r²SCAN ΔSCF on r²SCAN+rVV10 geometries predicts that an I atom (bonded to Ti, and to Ru of the surface) of intact adsorbed TiI4 on clean RuAl(110) slab (adsorbed at an areal density of 1.00/nm²) (remark: not checked against measurements; partly dissociated, with a bond stretched by over 18%; at best metastable, as a reacted form is lower) has a core-level I 3d5/2 binding-energy shift (relative to I bonded to Ti in gaseous titanium tetraiodide, after adding the adsorbate-free surface's work function) of -1.92 eV, an initial-state part of the I 3d5/2 shift (relative to I bonded to Ti in gaseous titanium tetraiodide, after adding the adsorbate-free surface's work function) of 0.17 eV and a final-state (screening) part of the I 3d5/2 shift (relative to I bonded to Ti in gaseous titanium tetraiodide, after adding the adsorbate-free surface's work function) of -2.09 eV.

RPBE ΔSCF on r²SCAN+rVV10 geometries gives an I atom (bonded to 3 Cu of the surface) of reacted SiH2I2 (split into H2ISi (on Cu) and I (on Cu)) on bare Cu(111) (coverage 1.14 per nm²) (remark: not checked against measurements; other products may be lower) an I 3d5/2 binding energy shift relative to I bonded to Si in gas-phase SiH₂I₂ (work function of the adsorbate-free surface added) of -2.52 eV.

r²SCAN ΔSCF on r²SCAN+rVV10 geometries predicts that an I atom (bonded to 3 W of the surface) of reacted EtI (split into C2H5 (on W) and I (on W)) on bare W(110) (coverage 0.88 per nm²) (remark: not checked against measurements; other products may be lower) has a core-level I 3d5/2 binding-energy shift (relative to I bonded to C in gaseous EtI, after adding the adsorbate-free surface's work function) of -1.20 eV, an initial-state part of the I 3d5/2 shift (relative to I bonded to C in gaseous EtI, after adding the adsorbate-free surface's work function) of 1.99 eV and a final-state (screening) part of the I 3d5/2 shift (relative to I bonded to C in gaseous EtI, after adding the adsorbate-free surface's work function) of -3.19 eV.

HSE06 ΔSCF on r²SCAN+rVV10 geometries predicts that an I atom (bonded to Hf, and to Al of the surface; one of 3 alike) of intact adsorbed HfI4 on bare (0001) surface of α-Al₂O₃ (adsorbed at an areal density of 0.73/nm²) (remark: not checked against measurements; at best metastable, as a reacted form is lower) has an I 3d5/2 core-electron binding energy shift (ΔCEBE) relative to I bound to Hf in an isolated HfI₄ molecule of -1.40 eV.